r²SCAN+rVV10 predicts that a rearranged form of amorphous SiO2 with OH, after replacing 2.8 OH per nm² by Cl (1.45 nm² cell) (remark: a rebuilt layer, which a real surface needn't reach; from a provisional projection; one patch of a glass that a learned potential made) has an arithmetic mean of the Cl-Si ICOHP over added Cl atoms bonded to 1 Si of -8.44 eV and a mean Cl-Si bond order (ICOBI) for added Cl bonded to 1 Si of 0.93.

r²SCAN+rVV10 predicts that silicon (111), monolayer hydrogen-terminated (one H per top Si atom), after 7.8 H per nm² are replaced by chlorine (cell area 1.15 nm²) (remark: from a provisional projection) has an arithmetic mean of the Cl-Si ICOHP over added Cl atoms bonded to 1 Si of -7.13 eV and a mean Cl-Si bond order (ICOBI) for added Cl bonded to 1 Si of 0.91.

r²SCAN+rVV10 gives the otherwise clean (10-10) surface of β-Si3N4 at an adsorbed HCl coverage of 2.3 nm⁻² (cell area 1.32 nm²) (remark: a rebuilt layer, which a real surface needn't reach; from a provisional projection) an arithmetic mean of the Cl-Si ICOHP over added Cl atoms bonded to 1 Si of -7.80 eV and a mean Cl-Si bond order (ICOBI) for added Cl bonded to 1 Si of 0.88.